{"compound": "trigonal TlNiRhCl6", "space_group": "P312, no. 149", "method": "r2SCAN+U+rVV10", "nearest neighbours (Rh–Cl) [Å]": 2.35, "nearest neighbours (Ni–Cl) [Å]": 2.40, "nearest neighbours (Tl–Cl) [Å]": 3.13}
{"compound": "orthorhombic Rh5IrAl6", "space_group": "Cmmm, no. 65", "method": "r2SCAN meta-GGA", "states at Fermi level with spin-orbit coupling [per eV per atom]": 0.27, "cohesive energy with spin-orbit coupling [eV/atom]": 5.66}
{"compound": "tetragonal Ba2Au7Ge", "space_group": "P-4m2, no. 115", "method": "r2SCAN meta-GGA", "nearest neighbours (Au–Au) [Å]": 2.66, "nearest neighbours (Au–Ge) [Å]": 2.66, "nearest neighbours (Ba–Au) [Å]": 3.50}
{"compound": "tetragonal Sr2Pd3CuSi4", "space_group": "P-4m2, no. 115", "method": "r2SCAN meta-GGA", "elastic constant (C11) [GPa]": 169, "elastic constant (C12) [GPa]": 47.8, "elastic constant (C13) [GPa]": 79.5, "elastic constant (C33) [GPa]": 137, "elastic constant (C44) [GPa]": 54.3, "elastic constant (C66) [GPa]": 27.9}
{"compound": "trigonal K3TlCr2O8", "space_group": "P-3m1, no. 164", "method": "r2SCAN meta-GGA", "electron density of states mass [m_e]": 5.9, "effective density of conduction states at 300 K [per cm³]": 3.6e+20, "distance to the next conduction band [eV]": 0.01, "hole mass [m_e]": 4.5, "hole density of states mass [m_e]": 7.3, "effective density of valence states at 300 K [per cm³]": 4.9e+20}
{"compound": "cubic Y4Sb3Te", "space_group": "Pm-3m, no. 221", "method": "r2SCAN+rVV10", "electrons per atom (filled shells, Te 5s)": 1.6, "band centre from the Fermi level (filled shells, Te 5s) [eV]": -12.74, "electrons per atom (filled shells, Te 5p)": 4.5, "band centre from the Fermi level (filled shells, Te 5p) [eV]": -4.42}
{"compound": "hexagonal La5CrPb3", "space_group": "P-62m, no. 189", "method": "r2SCAN meta-GGA", "calculated band gap [eV]": 0.00}
{"compound": "orthorhombic La2PdSn6", "space_group": "Amm2, no. 38", "method": "r2SCAN meta-GGA", "absorption of a small sphere in water (400 to 700 nm) [μm²/μm³]": 15, "absorption of a small sphere in water (700 to 1350 nm) [μm²/μm³]": 4.2}
{"compound": "Mg5PdAu6", "space_group": "Immm", "method": "r2SCAN meta-GGA", "resistivity times mean free path along worst axis [×10⁻¹⁶ Ω m²]": 12.8}
{"compound": "tetragonal Na2SrPuF8", "space_group": "I-4m2, no. 119", "method": "r2SCAN meta-GGA", "volume [Å³ per atom]": 14.3}
{"compound": "cubic SrFeGa3", "space_group": "Pm-3m, no. 221", "method": "r2SCAN meta-GGA", "mean Bader basin volume (Sr) [Å³]": 19.4, "mean Bader basin volume (Fe) [Å³]": 14.6, "mean Bader basin volume (Ga) [Å³]": 22.3}
{"compound": "BiMn6O8(PO4)", "space_group": "F-43m", "method": "r2SCAN+U", "mean Bader basin volume (Bi) [Å³]": 16.0, "mean Bader basin volume (Mn) [Å³]": 9.4, "mean Bader basin volume (P) [Å³]": 2.7, "mean Bader basin volume (O) [Å³]": 12.8}
{"compound": "tetragonal RbKCl2F8", "space_group": "I-4, no. 82", "method": "r2SCAN meta-GGA", "energy above hull [meV/atom]": 35, "cohesive energy [eV/atom]": 2.45, "density [g/cm³]": 2.94}
{"compound": "orthorhombic K2CmCl5", "space_group": "Pnma, no. 62", "method": "r2SCAN+rVV10", "volume [Å³ per atom]": 26.5}
{"compound": "triclinic RbTcO3", "space_group": "P-1, no. 2", "method": "HSE06 hybrid DFT", "calculated least direct gap [eV]": 2.77}
{"compound": "RaSr2Se3", "space_group": "P-3m1", "method": "r2SCAN+rVV10", "volume [Å³ per atom]": 33.2}